compound; symmetry; case; method; remark; result
CaO2 (calcium peroxide); C2/c; -; hybrid DFT (HSE06); -; calculated band gap 5.48 eV
NbNi4V3; I4/mmm; -; DFT (PBEsol); -; formation energy -0.17 eV per atom
SnGe3C2; P3m1; -0.8% biaxial strain in the (0001) plane; OFR2; -; "density of states within about 0.2 eV of the Fermi level 0.131 states/eV per atom; energy relative to the unstrained cell 1.944 meV/atom; mean in-plane stress, positive in tension -1.880 GPa"
Cl2PtTe; P21/m; -; DSH; -; calculated smallest direct gap 2.579 eV
AlBaMg; I4/mmm; uniaxial strain ε = -2% along [110]; HSEsol; -; calculated band gap 0.00 eV
CuIr2Sc3; P4/mmm; -; DFT (PBEsol); -; "shear modulus (Hill average) 67.40 GPa; Young's modulus (Hill average) 174.8 GPa; elastic constant C11 238.6 GPa; elastic constant C12 94.20 GPa; elastic constant C13 106.3 GPa; elastic constant C33 203.2 GPa"
ordered K0.5Na0.5ZnP; P4mm; -; DFT-LDA; -; lowest optical phonon at the zone centre (negative if imaginary) 100.2 cm⁻¹
ordered CuGaSe0.5Te1.5; C2; under biaxial strain of -3.6% in the (001) plane; hybrid DFT (HSE06); -; lowest optical phonon at the zone centre (negative if imaginary) 55.54 cm⁻¹
MgZn3Se3Te; Amm2; -1.5% biaxial strain in the (001) plane; DFT (PBEsol); -; calculated band gap 1.10 eV
CuSnZr; P-6m2; -; optPBE-vdW; -; formation energy -0.32 eV per atom
LuO6Sc3; P3m1; -; DFT-LDA; doubtful: it includes the strain energy of another functional's geometry; formation energy -3.82 eV per atom
CsF6FrPb2; Fm-3m; under biaxial strain of -1.6% in the (111) plane; PET-MAD-S 1.6 (machine-learned potential); -; "energy relative to the unstrained cell 1.830 meV/atom; mean in-plane stress, positive in tension -0.781 GPa"